1. orthorhombic intermetallic ZnAl5 in Amm2: DFT-r2SCAN reflectance (450 nm) 94 %, reflectance (550 nm) 94 %, reflectance (633 nm) 93 %, reflectance (650 nm) 93 %
2. Gd in Cmme: DFT-r2SCAN reflectance (450 nm) 48 %, reflectance (550 nm) 54 %, reflectance (633 nm) 57 %, reflectance (650 nm) 57 %
3. monoclinic intermetallic RhAu2Zn8 in C2/m: DFT-r2SCAN reflectance (450 nm) 56 %, reflectance (550 nm) 72 %, reflectance (633 nm) 74 %, reflectance (650 nm) 75 %
4. monoclinic La4PdPtI2 (lanthanum palladium platinum iodide) in P2/m: r2SCAN+rVV10 reflectance (450 nm) 29 %, reflectance (550 nm) 31 %, reflectance (633 nm) 37 %, reflectance (650 nm) 39 %
5. orthorhombic intermetallic ScIn5 in Cmmm: DFT-r2SCAN reflectance (450 nm) 75 %, reflectance (550 nm) 74 %, reflectance (633 nm) 76 %, reflectance (650 nm) 76 %
6. gersdorffite-P213 (nickel arsenic sulfide): DFT-r2SCAN reflectance (450 nm) 48 %, reflectance (550 nm) 42 %, reflectance (633 nm) 44 %, reflectance (650 nm) 45 %
7. orthorhombic Sc2Ni3Si2 (scandium nickel silicide) in Pbam: DFT-r2SCAN reflectance (450 nm) 48 %, reflectance (550 nm) 53 %, reflectance (633 nm) 56 %, reflectance (650 nm) 56 %
8. ThRu in Cmcm: DFT-r2SCAN reflectance (450 nm) 57 %, reflectance (550 nm) 59 %, reflectance (633 nm) 59 %, reflectance (650 nm) 60 %
9. La2RuGa in P21/m: DFT-r2SCAN reflectance (450 nm) 56 %, reflectance (550 nm) 55 %, reflectance (633 nm) 57 %, reflectance (650 nm) 57 %
10. HfZr2Ir2PdAl3 in Amm2: DFT-r2SCAN reflectance (450 nm) 53 %, reflectance (550 nm) 55 %, reflectance (633 nm) 55 %, reflectance (650 nm) 55 %
11. tetragonal LaIr2P2 (lanthanum iridium phosphide) in I4/mmm: DFT-r2SCAN reflectance (450 nm) 38 %, reflectance (550 nm) 46 %, reflectance (633 nm) 51 %, reflectance (650 nm) 52 %
12. orthorhombic intermetallic YMgGaSn in Pmmm: DFT-r2SCAN reflectance (450 nm) 62 %, reflectance (550 nm) 64 %, reflectance (633 nm) 65 %, reflectance (650 nm) 65 %
13. trigonal intermetallic LaY3Al8 in P3m1: DFT-r2SCAN reflectance (450 nm) 59 %, reflectance (550 nm) 59 %, reflectance (633 nm) 58 %, reflectance (650 nm) 57 %
14. orthorhombic intermetallic LaPtCuIn5 in Imm2: DFT-r2SCAN reflectance (450 nm) 62 %, reflectance (550 nm) 65 %, reflectance (633 nm) 65 %, reflectance (650 nm) 65 %
15. LaMgPtAl in Cmc21: DFT-r2SCAN reflectance (450 nm) 56 %, reflectance (550 nm) 55 %, reflectance (633 nm) 55 %, reflectance (650 nm) 54 %
16. tetragonal intermetallic TiAgZn in P4/nmm: DFT-r2SCAN reflectance (450 nm) 53 %, reflectance (550 nm) 64 %, reflectance (633 nm) 64 %, reflectance (650 nm) 64 %
17. tetragonal CsBa2Mn2H11 (cesium barium manganese hydride) in I4/mmm: DFT-r2SCAN reflectance (450 nm) 9 %, reflectance (550 nm) 18 %, reflectance (633 nm) 14 %, reflectance (650 nm) 14 %
18. rhombohedral LaIr12B6 (lanthanum iridium boride) in R-3m: DFT-r2SCAN reflectance (450 nm) 56 %, reflectance (550 nm) 56 %, reflectance (633 nm) 58 %, reflectance (650 nm) 59 %
19. Ta2Ru5As in Pbam: DFT-r2SCAN reflectance (450 nm) 57 %, reflectance (550 nm) 54 %, reflectance (633 nm) 54 %, reflectance (650 nm) 54 %
20. rhombohedral Sc8CAs3S3 in R-3m: DFT-r2SCAN reflectance (450 nm) 35 %, reflectance (550 nm) 30 %, reflectance (633 nm) 26 %, reflectance (650 nm) 25 %
21. tetragonal RaCe2Mn2O7 (radium cerium manganese oxide) in I4/mmm: r2SCAN+U reflectance (450 nm) 10 %, reflectance (550 nm) 9 %, reflectance (633 nm) 11 %, reflectance (650 nm) 14 %
22. tetragonal intermetallic Sc5Co4Sn in P4/mmm: DFT-r2SCAN reflectance (450 nm) 52 %, reflectance (550 nm) 48 %, reflectance (633 nm) 47 %, reflectance (650 nm) 48 %
23. rhombohedral Au4GeP10 in R3m: DFT-r2SCAN reflectance (450 nm) 42 %, reflectance (550 nm) 43 %, reflectance (633 nm) 43 %, reflectance (650 nm) 43 %
24. Ca4Mg3Cu in P4/mmm: DFT-r2SCAN reflectance (450 nm) 57 %, reflectance (550 nm) 55 %, reflectance (633 nm) 62 %, reflectance (650 nm) 63 %